Simulation summary

r²SCAN+rVV10 with HSE06 band edges run on ZnSe(110) [F-43m] on a RbLaO2(10-14) [R-3m] substrate finished: VBM of ZnSe relative to RbLaO2 = 0.0966 eV, CBM of ZnSe relative to RbLaO2 = -2.31 eV
r²SCAN+rVV10 run on Mo2N(001) [I4_1/amd] deposited on NbFeSb(100) [F-43m] (remark: this method failed a lab check: work of separation) finished: interface separation energy = 3.15 J m-2